DFT results

| formula | space group | system | theory | remark | result |
|---|---|---|---|---|---|
| monoclinic Hg2SSe | No. 8 | constrained to the Cd2SSe lattice | r2SCAN | - | ⟨d_NN⟩ 2.575 Å; mean Hg-site bond distance (CN = 4) 2.606 Å |
| monoclinic RuPt2NiGe4 | No. 6 | under uniaxial strain of -4.5% in the [010] direction, other dimensions fixed | PBEsol | - | ⟨d_NN⟩ 2.416 Å; minimum first-shell coordination distance d_min of Ru 2.462 Å; longest Ru bond length in the first coordination shell 2.942 Å |
| orthorhombic LiAgS2 | No. 58 | under uniaxial strain of +1.5% in the [001] direction, other dimensions fixed | PBEsol | - | ⟨d_NN⟩ 2.443 Å; minimum first-shell coordination distance d_min of Ag 2.395 Å; longest Ag bond length in the first coordination shell 2.395 Å |
| AgBiPCl | - | sheet, -1% biaxial strain in its plane | r2SCAN | - | ⟨d_NN⟩ 2.624 Å; geometric thickness (center to center of the outermost atoms) 4.525 Å; minimum first-shell coordination distance d_min of Bi 2.699 Å; longest Bi bond length in the first coordination shell 2.699 Å |
| orthorhombic Ta2O5 | No. 65 | under uniaxial strain of +3% in the [100] direction, other dimensions fixed | PBE | - | ⟨d_NN⟩ 1.971 Å; minimum first-shell coordination distance d_min of O 1.933 Å; longest O bond length in the first coordination shell 2.222 Å |
| tetragonal YPbPSe | No. 123 | constrained to the YPbPS lattice | PBE | - | ⟨d_NN⟩ 2.906 Å; mean Se-site bond distance (CN = 6) 2.911 Å |
| cubic RhCuAl2 | No. 225 | strained +3.38% in shear between [001] and [110] | PBE | - | ⟨d_NN⟩ 2.554 Å; minimum first-shell coordination distance d_min of Al 2.552 Å; longest Al bond length in the first coordination shell 2.646 Å |
| CsBiF6 | R-3 | +5.4% shear strain between [1-100] and [0001] | PBE | doubtful: the cell may not be fully relaxed | ⟨d_NN⟩ 2.182 Å |
| hexagonal Li2Ga | No. 194 | - | PBE | doubtful | ⟨d_NN⟩ 2.651 Å; Li-site bond distance averaged over the first neighbor shell 2.873 Å |
| GeInSbTe4 | - | freestanding sheet | PBEsol | - | ⟨d_NN⟩ 2.916 Å; geometric thickness (center to center of the outermost atoms) 10.64 Å; unit-cell edge length a 4.198 Å; mean In-site bond distance (CN = 6) 2.985 Å |
| trigonal Si2CGe | No. 156 | under 8 GPa pressure | LDA | - | ⟨d_NN⟩ 2.030 Å; minimum first-shell coordination distance d_min of C 1.865 Å |
| Li2NbBiO6 | R3 | -3% biaxial strain in the (0001) plane, other dimensions held | PBEsol | - | ⟨d_NN⟩ 1.985 Å; minimum first-shell coordination distance d_min of Nb 1.885 Å; longest Nb bond length in the first coordination shell 2.119 Å |
| tetragonal Pd2Zn3 | No. 123 | constrained to the Pd2Cu3 lattice | LDA | - | ⟨d_NN⟩ 2.515 Å; Zn-site bond distance averaged over the first neighbor shell 2.564 Å |
| tetragonal Sr3HfSn2O9 | No. 123 | constrained to the Sr3HfTi2O9 lattice | r2SCAN | - | ⟨d_NN⟩ 2.151 Å; mean Sn-site bond distance (CN = 6) 1.989 Å |
| BiSbSeTe2 | - | freestanding sheet, both in-plane lattice constants changed by -1.5% | PBEsol | - | ⟨d_NN⟩ 2.983 Å; geometric thickness (center to center of the outermost atoms) 7.231 Å; minimum first-shell coordination distance d_min of Te 2.959 Å; longest Te bond length in the first coordination shell 3.008 Å |
| LaIrSi3 | I4mm | -3% biaxial strain in the (001) plane, other dimensions held | r2SCAN | - | ⟨d_NN⟩ 2.499 Å; minimum first-shell coordination distance d_min of Ir 2.356 Å; longest Ir bond length in the first coordination shell 2.366 Å |
| monoclinic SnWO5 | No. 6 | strained +1.5% in shear between [001] and [010] | PBEsol | doubtful: the cells may differ in a second way, such as a distortion that only some of them made, so their differences needn't come from the stated change | ⟨d_NN⟩ 1.887 Å |
| tetragonal NaPdCdGa2 | No. 129 | constrained to the SrPdCdGa2 lattice | PBEsol | - | ⟨d_NN⟩ 2.715 Å; mean Na-site bond distance (CN = 17) 3.447 Å |
| rhombohedral InGaSe2 | No. 160 | (0001) plane strained biaxially by -2.4%, remaining dimensions unchanged | PBE+D3(BJ) | - | ⟨d_NN⟩ 2.547 Å; minimum first-shell coordination distance d_min of In 2.609 Å; longest In bond length in the first coordination shell 2.612 Å |
| WSSe | - | sheet, +0.75% uniaxial strain along a shortest lattice vector | PBEsol | - | ⟨d_NN⟩ 2.441 Å; geometric thickness (center to center of the outermost atoms) 3.236 Å; minimum first-shell coordination distance d_min of W 2.403 Å; longest W bond length in the first coordination shell 2.523 Å; resulting in-plane strain in the transverse direction -0.143 % |
| tetragonal BaSrNbTiO6 | No. 99 | (001) plane strained biaxially by +2.4%, remaining dimensions unchanged | PBEsol | - | ⟨d_NN⟩ 2.169 Å; minimum first-shell coordination distance d_min of O 1.957 Å; longest O bond length in the first coordination shell 2.049 Å |
| rhombohedral Ru4Sn3Si | No. 146 | constrained to the Ru4Ge3Si lattice | PBE | - | ⟨d_NN⟩ 2.477 Å; mean Sn-site bond distance (CN = 13) 2.796 Å |
| In5Te3S2 | I4/mmm | -4.5% uniaxial strain along [100], other dimensions held | PBEsol | - | ⟨d_NN⟩ 2.817 Å; minimum first-shell coordination distance d_min of In 2.645 Å |
| trigonal Ga3P2As | No. 156 | constrained to the In3P2As lattice | PBE | - | ⟨d_NN⟩ 2.583 Å; mean Ga-site bond distance (CN = 4) 2.613 Å |